First-principles data

At the DFT-r2SCAN level, a Zn atom (bonded to 4 O; 3.73 Å from the defect) at an O vacancy holding one H (charge +1; as H on metal; the missing O was bonded to 1 In and 3 Zn; nearest metals In at 2.0 Å, Zn at 2.1 Å, Zn at 2.3 Å, Zn at 3.1 Å and Zn at 3.2 Å) in In-Zn-O in the amorphous phase (In:Zn at. ratio 1:5) (remark: not checked against measurements; a learned potential made the glass; without the cell's charged background, about 0.2 eV higher per unit of positive charge; with the core hole its sign may differ) shows a Zn 1s binding energy shift without final-state effects, relative to the Zn average in the defect-free film of 0.17 eV and an initial-state contribution to the Zn 1s binding energy shift, referenced to the same atom with no defect present of -0.31 eV.